Simulation summary

AlTi3N2 MAX phase was studied in r²SCAN+rVV10, where its electronic density of states near the Fermi level (within about 0.4 eV) equals 0.436 states/eV per atom.
Within r2SCAN, Al4Rh4Ir4CdLi3 (P-43m) (remark: doubtful) is found to have an electronic density of states near the Fermi level (within about 0.4 eV) of 0.521 states/eV per atom.
Within HSE06+D3(BJ), 1T-titanium diselenide (under a pressure of 4 GPa, starting symmetry P-3c1) (remark: doubtful) is found to have an electronic density of states near the Fermi level (within about 0.4 eV) of 0.163 states/eV per atom.
Within PBEsol, silver zinc fluoride (Ag2Zn2F7) (C2/m) (remark: doubtful: the average over energy may be far from the value at the Fermi level itself, and can even change the other way) is found to have an electronic density of states near the Fermi level (within about 0.4 eV) of 0.391 states/eV per atom.
ZrNbZn6 intermetallic (Amm2) was studied in r2SCAN, where its electronic density of states near the Fermi level (within about 0.4 eV) equals 0.480 states/eV per atom.
zirconium tungsten selenide (ZrW4Se10) (P-3m1) was studied in LDA, where its electronic density of states near the Fermi level (within about 0.4 eV) equals 0.458 states/eV per atom.
V3Cr4 intermetallic (R-3) (under an applied pressure of 5 GPa) was studied in LDA, where its electronic density of states near the Fermi level (within about 0.4 eV) equals 0.839 states/eV per atom.
Within r²SCAN+D3(BJ), Al2P4N3As3 (Amm2) (remark: doubtful) is found to have an electronic density of states near the Fermi level (within about 0.4 eV) of 0.219 states/eV per atom.
Within vdW-DF2, FeCo15Ni4 intermetallic (P4/mmm) is found to have an electronic density of states near the Fermi level (within about 0.4 eV) of 1.056 states/eV per atom, a spin polarization near EF of -69.49 % and a max. atomic spin moment ms of 2.629 Bohr magnetons.
platinum palladium selenide (Pt3PdSe8) (C2/m) was studied in rev-vdW-DF2, where its electronic density of states near the Fermi level (within about 0.4 eV) equals 0.224 states/eV per atom and its energy difference ΔE with respect to the R-3m ordered configuration equals 1.033 meV atom⁻¹.
Within r2SCAN, molybdenum platinum germanide (MoPtGe) (Pnma) is found to have an electronic density of states near the Fermi level (within about 0.4 eV) of 0.669 states/eV per atom, an isotropic shear modulus μ (Hill approximation) of 76.38 GPa, a Young's modulus E in the Hill approximation of 206.0 GPa, a Voigt-Reuss-Hill Poisson ratio ν_VRH of 0.349, a longitudinal sound velocity vl (polycrystalline) of 4.986 km s⁻¹ and a speed of sound (shear waves, polycrystal) of 2.402 km s⁻¹.
Cr4Ge2CN (P-3m1) (FM state) was studied in v2-sregTM, where its electronic density of states near the Fermi level (within about 0.4 eV) equals 0.753 states/eV per atom, its spin polarization near EF equals 21.86 % and its max. atomic spin moment ms equals 2.239 Bohr magnetons.